compound, symmetry, system, theory, result
monoclinic CdZn2O3(010), Cc, 10.1 Å film, HSE, average nearest-neighbour interatomic distance 1.964 Å; film thickness t from the outermost nuclear positions 8.403 Å; minimum atomic pair distance r_min 1.856 Å
trigonal In2GaNSb2, P3m1, -, GGA-PBEsol, compression modulus 56 GPa